Computed values

* WLiCsO$_4$ [P6$_3$, No. 173]: r²SCAN high-frequency dielectric constant 2.51, lowest optical phonon frequency ω$_{opt}$(Γ) 23 1/cm, ω$_{max}$(Γ) with LO–TO splitting 970 1/cm
* Pb2SeI2 [R-3m]: r²SCAN high-frequency dielectric constant 8.07
* Li$_4$SeBr$_2$ [R3m, No. 160]: r²SCAN high-frequency dielectric constant 3.28
* Mg$_2$ScLiSi$_2$ [P$\bar{4}$m2, No. 115]: r²SCAN high-frequency dielectric constant 13.06